First-principles data

formula  system  theory  mean titanium–oxygen distance for coordinated OH⁻ [angstrom]  average titanium–water bond length [angstrom]  mean number of solute–H···OH₂ hydrogen bonds to the outer waters  ⟨nHB⟩ accepted from outer-shell waters
[Ti(OH)2(H2O)4]⁺ in aqueous solution  octahedral, one unpaired electron  B3LYP-D4/C-PCM with 12 explicit outer waters  1.951  2.177  9.3  4.3